Simulation summary

At the DFT-HSE06 level, the point defect As(i) in α-Ga2O3 in R-3c (remark: a lower state may be missing; the host's gap may be too narrow; this method missed its lab check) shows a (+1/+3) level relative to the valence band maximum of 3.53 eV and a (+1/+3) level's depth below the conduction band minimum of 1.10 eV.
According to DFT-r2SCAN, hcp Ru(10-10) surface covered by a thin Si3N4 layer quenched from the melt (layer areal density 46 atoms nm⁻², mean over 2 realizations, cleaved with the outermost plane 0.78 Å above the second, in-plane cell area 92 Å²) (remark: a learned potential made the layer) has a mean Ru-N bond length between added atoms and substrate of 2.06 Å and a mean Ru-Si bond length between added atoms and substrate of 2.68 Å.
At the HSE06 (relaxed in HSE06) level, an O vacancy that has trapped two H in amorphous In–Ga–Zn oxide of composition In:Ga:Zn = 3:1:2 (Fermi level at the conduction-band minimum, relative to ½O2 and ½H2) (remark: a learned potential made the glass; not checked against measurements) shows a site-to-site variation (standard deviation) of ΔH_f for the defect with charge +2 of 0.46 eV and a site-to-site variation (standard deviation) of ΔH_f for the defect with charge 0 of 0.36 eV.
According to r2SCAN on HSE06 geometries, interstitial Pt in alpha-quartz SiO2 in P3221 (charge +1, spin 1/2, about C2 symmetry, nucleus: Pt with 2 O at 2.05 Å, part of the defect and with the most spin) (remark: transition-metal guests' couplings missed their lab check; much of the isotropic part may be the PAW potential's error; the orbital term is left out, and may be large; in a test radical the isotropic part was over 25% off the all-electron value) has a ¹⁹⁵Pt isotropic hyperfine constant of 7694 MHz.
According to rev-vdW-DF2, the band of the antisymmetric Al-O stretch of OH bonded to three Al (mixed with the skeletal bend at OH bonded to three Al; bend of OH bonded to Al; 7 modes per cell) on hydroxylated α-Al2O3(0001), with 5.1 terminal OH and 5.1 bridging OH per nm² (1.4 nm² cell) has a mean length of the bonds involved in the stretch of 1.859 Å.
At the DD-PBE0 level, amorphous Ga-Zn-O (Ga:Zn = 1:2) containing one interstitial H2 molecule (averaged over sites neighbouring voids) (remark: a learned potential made the glass; not checked against measurements) shows a lowest activation energy E_a for single-step conversion of H2 to an M–H/OH pair at net charge 0 of 0.47 eV and a minimum energy barrier for one H2 hop to another site at charge 0 of 0.85 eV.
According to PBEsol (partly with r2SCAN force constants) + T-matrix and Boltzmann transport, the point defect Ta(Si) in Si (1E20 defects/cm3 of charge +1, Ta relaxes away from the ideal site, phonon scattering by carriers not included) (remark: the same calculation in r2SCAN missed its lab check on dopants that give free carriers; from a small supercell, whose images affect the defect strongly) has a lattice thermal conductivity κ_L at room temperature for a boundary mean free path of 20 nm of 9.61 W/(m·K), a lattice thermal conductivity κ_L at room temperature for a boundary mean free path of 100 nm of 15.0 W/(m·K) and a lattice thermal conductivity κ_L at room temperature for a boundary mean free path of 1000 nm of 20.2 W/(m·K).
According to r2SCAN+rVV10, an antiparallel bilayer of MoSe2 on WSe2 with its upper layer shifted 1/6 of the cell's long diagonal from AbA AcA stacking (sites lettered from the bottom, anions in capitals, strained to a common lattice, AbA BaB is at 1/3) (remark: not checked against measurements) has a stacking energy relative to AbA BaB of 46.45 meV per unit cell, an interlayer gap Δz between the interfacial atomic planes of 3.600 Å and a ΔV (top vacuum − bottom vacuum) of -23.4 mV.
According to r2SCAN+rVV10//rev-vdW-DF2, the formation of HCHO* and an adsorbed hydrogen atom from CH2OH* on silicon-terminated C49-type TiSi2(021) (Miller indices for a < c < b) (remark: not checked against measurements; the surface itself rearranges) has a reaction energy relative to isolated adsorbed species, without coadsorbate interactions of -0.49 eV.
At the r2SCAN on r2SCAN+rVV10 geometries level, an unsupported 2-cation-layer ZrO2 (101) slab cleaved from the tetragonal P42/nmc phase ((a, b, c) = (3.6, 3.6, 5.2) Å for indexing, 2:1 F-for-O exchange on both faces, 4 O replaced per face per 45 Å² cell) (remark: not checked against measurements; the film left that phase as it relaxed, and what it became depends on the search; the phase may yet survive in DFT) shows a surface excess energy per unit area, averaged over the top and bottom surfaces and referenced to the crystal and free HF and H2O at 0 K of -1.382 J/m^2, a relative energy ΔE with the bulk m-phase (P21/c) and isolated HF and H2O at 0 K as reference states of -901.0 meV per cation, a reaction energy ΔE_r of the pristine film with HF, releasing H2O, per O replaced by 2 F (negative if favourable) of -1.819 eV and an absolute value of the vacuum-level discontinuity across the film of 0.00 eV.
According to optB88-vdW//rev-vdW-DF2, the elementary step hfac* + N2H4* → H(hfac)* + NH2NH* over Ru(0001) (Hhfac: hexafluoroacetylacetone (enol), hfac: hexafluoroacetylacetonate) (remark: the same calculation in rev-vdW-DF2 missed its lab check; a lower minimum lies just before the saddle) has an E_TS − E_IS, with the reactants adsorbed separately as the initial state of 0.27 eV.
According to r2SCAN with HSE06 band edges, the point defect Na(Zr) in orthorhombic ordered Hf0.5Zr0.5O2 in Cmmm (remark: a further charge may be stable) has a maximum stable charge state, q_max of 0.00 e and a lowest value of q among the stable charge states of -3 e.